Q: What does r2SCAN give for an O atom (bonded to 1 In and 2 Ga; 3.88 Å from the defect) at interstitial H (charge -1; as H on metal; nearest metals In at 1.8 Å, Ga at 2.5 Å, Ga at 2.7 Å, Ga at 2.9 Å and Ga at 3.0 Å) in non-crystalline In-Ga oxide of metal composition In:Ga = 1:5 (remark: not checked against measurements; a learned potential made the glass; usually not the lowest form at this charge; without the cell's charged background, about 0.2 eV higher per unit of positive charge; with the core hole its sign may differ)?
A: The initial-state O 1s core-level binding energy shift relative to the O average in the defect-free film is 0.19 eV and the initial-state O 1s core-level shift (CLS) from the same atom's binding energy in the pristine structure is -0.03 eV.

Q: What does r2SCAN give for an O atom (bonded to 1 In and 2 Ga; 3.27 Å from the defect) at an O vacancy holding one H (charge -1; as H on metal; the missing O was bonded to 4 In; nearest metals In at 1.9 Å, In at 2.1 Å, In at 2.4 Å, In at 2.9 Å and Ga at 3.5 Å) in In-Ga-Zn oxide (amorphous, 3:2:1 metal atomic ratio) (remark: not checked against measurements; a learned potential made the glass; it may ionize in a larger cell; metals trap two of the electrons, and in HSE06 such forms are almost never as stable as charge +1; without the cell's charged background, about 0.2 eV higher per unit of positive charge; with the core hole its sign may differ)?
A: The initial-state O 1s core-level binding energy shift relative to the O average in the defect-free film is 0.34 eV and the initial-state O 1s core-level shift (CLS) from the same atom's binding energy in the pristine structure is -0.16 eV.